When the model's 4 O atoms bonded to three In and one Ga in the amorphous In3GaZn2O8 in a stack of a-HfO2/a-In3GaZn2O8 stack is calculated with PBEsol on HSE06 geometries (remark: atoms' shifts narrowly missed their lab check; one small model of the interface), the mean initial-state O 1s binding-energy shift (relative to the mean line inside the amorphous In3GaZn2O8) is 0.07 eV, the lowest initial-state O 1s binding-energy shift (relative to the mean line inside the amorphous In3GaZn2O8) is -0.21 eV and the highest initial-state O 1s binding-energy shift (relative to the mean line inside the amorphous In3GaZn2O8) is 0.46 eV.
We ran rev-vdW-DF2 on r2SCAN+rVV10 geometries on the reaction Si-O + HF → Si-F + H-O of one molecule with one Si-O bond in non-crystalline Si4O5N2 (at one 1.64 Å bond picked for a low transition state, with the attacked Si bonded to 3 O and 1 N, and the leaving O to 2 Si at an angle of 94° to the bond) (remark: not checked against measurements; a learned potential made the glass) and found that its energy of the molecule beside the bond before it reacts (relative to the free gas and the empty glass) is -0.46 eV.
When a single Ru atom adsorbed at a close-packed step of Mo(110) is calculated with RPBE (remark: the same calculation in r2SCAN+rVV10 missed its lab check on metal adatoms), the adsorption energy at the step's foot, from the free atom (negative if bound) is -5.925 eV.
We ran r2SCAN with semicore states on an O atom (bonded to 3 Ga at 1.84 to 1.96 Å) (the higher in coupling of 2 such) in a-In-Ga-O (cation ratio In:Ga = 1:2) (defect-free, quenched sample 2) (remark: such values missed their lab check; a learned potential made the glass) and found that its quadrupole coupling C_Q of ¹⁷O is 6.43 MHz.
We ran HSE06 on a vacancy of Al in theta-Al2O3 in C2/m (charge +2, spin 3/2, on the Al site with 4 O at a mean 1.77 Å, about C1 symmetry, nucleus: Al with 6 O at 1.78 to 2.10 Å, part of the defect, 3.49 Å from the atom with the most spin) (remark: a lower, rearranged state exists; the state is in doubt; the ground state is unsure; the isotropic part lacks core polarization) and found that its principal ²⁷Al hyperfine value (smallest in size) is -10.0 MHz, its principal ²⁷Al hyperfine value (middle in size) is -11.3 MHz and its principal ²⁷Al hyperfine value (largest in size) is -11.6 MHz.
When interstitial fluorine at the Σ3 (111)[1-10] symmetric tilt grain boundary in RuAl with the CsCl structure (6.49 solute atoms per nm²) is calculated with PBEsol + Landauer transport (remark: the same calculation in r2SCAN missed its lab check on pure metals' clean boundaries; the functionals differ widely on the added resistance; may not be converged), the specific resistance added to the clean boundary's is 0 fΩ m², the specific resistance is 1.50 fΩ m², the mean electron reflection probability is 67.5 % and the Landauer conductance per area is 0.4502 ×10¹⁵ S/m².
We ran r2SCAN ΔSCF on r2SCAN+rVV10 geometries on a C atom (bonded to 3 H and Si; one of 3 alike) of intact adsorbed SiMe3Cl on amorphous HfO2 surface at a coverage of 6.7 OH per nm² (coverage 0.84 per nm²) (remark: its lab check passed, but had no case like this; one small patch, and a learned potential made the glass) and found that its core-level C 1s binding energy (from the vacuum level of the adsorbate-free surface, calibrated to one measured line) is 289.20 eV.
When the transition state of the gas-phase protolysis Pt(MeCp)(CH3)3 + CH3OH → Pt(CH3O)(CH3)3 + MeCpH (singlet path; MeCpH: 1-methylcyclopentadiene) is calculated with ωB97X-D3(BJ), the H-C distance (forming bond) is 1.23 Å and the H-C Mayer bond order (forming bond) is 0.66.